DFT results

* Ga₂CS in I-42d, -3.6% biaxial strain in the (100) plane, other dimensions held: PBEsol (remark: doubtful: two programs disagree under PBEsol) calculated lowest direct bandgap 1.345 eV
* MgZn4SeTe4 in Imm2: HSE06 calculated lowest direct bandgap 2.266 eV
* KIF₂ in P6₃/mmc: LDA calculated lowest direct bandgap 1.277 eV
* SrGa₂Se₂Te₂ in Cccm: r2SCAN+SOC calculated lowest direct bandgap 1.405 eV